First-principles data

HfZn3 [P6_3/mmc], (10-10) surface by r²SCAN => E_surf 1.27 J m⁻²
Sc6Mn3Ni6RuGa2 [C2/m], (11-1) surface by r²SCAN => E_surf 1.90 J m⁻²
Si3BC3S [P-3m1], (0001) surface by r2SCAN+rVV10 => E_surf 0.16 J m⁻²
PaSc3OsPt3Sb4 [R3m], (02-21) surface by r²SCAN => E_surf 1.40 J m⁻²